zinc-blende Si0.5Ge0.5, tin-vacancy pair (Sn_Ge–V_Si), an ordered alloy, charge +1, spin 1/2, about Cs symmetry, nucleus: Si with 3 Ge at 2.39 to 2.44 Å and 1 Sn at 2.68 Å, 5.86 Å from the atom with the most spin by r²SCAN on HSE06 geometries (remark: sensitive to the k-mesh; the isotropic part lacks core polarization) → ²⁹Si a_iso -59.0 MHz, silicon-29 dipolar hyperfine coupling constant (A∥ − A_iso)/2 -8.77 MHz
PtSSe monolayer on a GaS monolayer in AbbA CbA stacking, with PtSSe ordered S-Pt-Se from the bottom, bottom-up stacking notation, uppercase anions, strained into a commensurate 1×1 cell by optB86b-vdW (remark: not checked against measurements; sensitive to the choice of valence shells) → energy difference from the AbbA BaC stacking order -13.04 meV per unit cell, van der Waals gap (distance between facing atomic planes) 2.865 Å
migration of the complex of substitutional P and a vacancy on Al sites along the Σ3 (111) symmetric tilt grain boundary about [1-10] in CsCl-structured IrAl by RPBE (remark: not checked against measurements) → defect segregation energy, E_seg, from the IrAl bulk to the boundary (negative for attraction) -0.47 eV
diamond cubic Si (space group Fd-3m, no. 227), bismuth-antimony pair (Bi_Si–Sb_Si), total magnetic moment 0 μB for q = +2 and 1 μB for q = +1 by DD-r²SCAN (remark: the pair isn't bound at some charges; such values missed their lab check) → relaxation energy in charge state +2, from the equilibrium geometry of charge state +1 0.04 eV, Huang–Rhys factor in charge state +2, starting from the geometry of charge state +1 2.4, effective vibrational quantum ħΩ at charge +2 along the generalized coordinate Q between charge states +2 and +1 15 meV, relaxation energy in charge state +1, from the equilibrium geometry of charge state +2 0.03 eV, Huang–Rhys factor in charge state +1, starting from the geometry of charge state +2 2.2, effective vibrational quantum ħΩ at charge +1 along the generalized coordinate Q between charge states +2 and +1 14 meV
amorphous In-Ga-Zn oxide (In:Ga:Zn = 3:2:1), Ga atom (with a share of the trapped electrons; neighbours O at 1.92, 1.94 and 1.96 Å; nearest metal In at 2.70 Å; 2.84 Å from the defect) at an O vacancy holding one H (charge -1; as H on metal; the missing O was bonded to 1 In and 2 Ga; nearest metals Ga at 1.8 Å, In at 2.4 Å, Ga at 2.8 Å, In at 3.4 Å and Ga at 3.5 Å) by r²SCAN ΔSCF (remark: not checked against measurements; a learned potential made the glass; it may ionize in a larger cell; metals trap two of the electrons, and in HSE06 such forms are almost never as stable as charge +1; without the cell's charged background, about 0.2 eV higher per unit of positive charge) → Ga 2p XPS binding energy shift vs. the mean over Ga atoms in the defect-free film -0.86 eV
aqueous-phase ligand substitution step [Cd(C3H4N2)(H2O)5]²⁺ + C3H4N2 ⇄ [Cd(C3H4N2)2(H2O)4]²⁺ + H2O, ligand, in any protonation state: pyrazole by r²SCAN-D4/SMD//B3LYP-D4 with no outer waters (remark: the same calculation in ωB97M-V/SMD missed its lab check; the method's mean absolute error on like measurements is 10.1 log units) → base-10 logarithm of the binding constant K at 25 °C 1.4
ferroelectric orthorhombic HfO2, yttrium-hydrogen pair (Y_Hf–H_i), charge +1, spin 1/2, about C1 symmetry, nucleus: Hf with 7 O at 2.03 to 2.31 Å, 4.53 Å from the atom with the most spin by PBEsol on HSE06 geometries (remark: the electron may be partly the host's own) → local spin population from Voronoi analysis 0.001 electrons
SiO2 on 4H-SiC(1-100), Si atom (bonded to 3 C at 1.85 to 1.92 Å; 1.9 Å from the defect's centre; 5.6 Å into the 4H-SiC from the interface) at a C vacancy (charge 0; 5.6 Å into the 4H-SiC from the interface) in a stack by HSE06 ΔSCF (remark: atoms' shifts narrowly missed their lab check; one small model of the interface; the frozen core made Si's shifts 12% too large in test molecules) → Si 2p BE shift (reference: mean peak position inside defect-free 4H-SiC) -0.54 eV
Ga-Zn-O in the amorphous phase (Ga:Zn at. ratio 1:5), Zn atom (bonded to 4 O; 3.79 Å from the defect) at an O vacancy (charge 0; the missing O was bonded to 1 Ga and 2 Zn; nearest metals Zn at 1.6 Å, Zn at 1.6 Å, Ga at 1.6 Å, Zn at 3.2 Å and Zn at 3.4 Å) by LAK on r²SCAN geometries (remark: such values missed their lab check; a learned potential made the glass) → ⁶⁷Zn quadrupole coupling constant (C_Q) -15.8 MHz
α-cristobalite SiO2(101) with 4.9 single silanols per nm², band of the Si-O stretch of OH bonded to Si (mixed with the bend of OH bonded to Si; one mode per cell) at the reacting site after the step O-Hf(OMe)3* → O-HfH(OMe)2* + H2C=O (earlier: Hf(OMe)4 monomer binds at O-H and loses OMe as MeOH), 1.6 nm² cell by rev-vdW-DF2 (remark: not checked against measurements; the product may have lower forms) → IIR per cell (E ⊥ surface) 38 km/mol
reaction Ru(Me-amd)2(CO)2* → Ru(Me-amd)2(CO)* + CO* on Ru/Si-terminated CsCl-type RuSi(110), Me-amd: N,N'-dimethylacetamidinate by RPBE//rev-vdW-DF2 (remark: the barrier may be too low, as DFT didn't follow the whole path) → transition-state energy relative to the gas-phase reactant 1.28 eV
H_i near the SiO2/Si0.75Ge0.25(110) interface, Si0.75Ge0.25 coherently strained to Si, 9.5 Å deep in Si0.75Ge0.25 from interface 2, bonded to 2 Si in the +1 charge state and to 1 Si in the -1 state by HISS (remark: one site in one model; the same calculation in HSE06 missed its lab check) → effective correlation energy U_eff at charge state 0 -0.50 eV
gas-phase dissociative ionization e⁻ + P(SiMe3)Cl2 → P(SiMe3)Cl + Cl⁺ + 2 e⁻ by ωB97M-V//ωB97X-D3(BJ) (remark: not checked against measurements) → Eth (thermochemical, 0 K) 16.44 eV
α-quartz GeO2, aluminum-vacancy pair (Al_Ge–V_O), charge 0, spin 1/2, about C1 symmetry, nucleus: O with 2 Ge at 1.74 to 1.75 Å, 3.32 Å from the atom with the most spin by HSE06 → principal component of A(¹⁷O) with the smallest absolute value -6.43 MHz, ¹⁷O HFC principal value Aii (second largest in magnitude) -6.45 MHz, ¹⁷O HFC principal value Aii (greatest in magnitude) -9.23 MHz, core correction A1c to the ¹⁷O Fermi-contact hyperfine coupling 0.45 MHz
monoclinic HfO2(001) on amorphous SiO2, Hf atom (bonded to 6 O at 1.90 to 2.24 Å and 1 H at 1.94 Å; bonded to the added H; 1.6 Å into the monoclinic HfO2 from the interface) at interstitial H (charge -1; 0.4 Å into the monoclinic HfO2 from the interface) in a stack by PBEsol ΔSCF on HSE06 geometries (remark: atoms' shifts narrowly missed their lab check; one small model of the interface; the frozen core made Hf's shifts 21% too large in test molecules) → Hf 4f XPS peak shift on the binding-energy scale, measured from the mean position inside the defect-free monoclinic-phase HfO2 -1.03 eV, Hf 4f binding energy shift due to initial-state effects, taking as reference the mean line inside the defect-free monoclinic HfO2 layer -1.09 eV, final-state contribution to the Hf 4f core-level shift relative to the average line inside defect-free monoclinic HfO2 0.06 eV
Mo (space group Im-3m), W-H pair (W on Mo's site and interstitial H), 108-site supercell, 4.80 Å apart, sharing no host neighbours, H beside 4 Mo by r2SCAN → minimum H-Mo distance 1.83 Å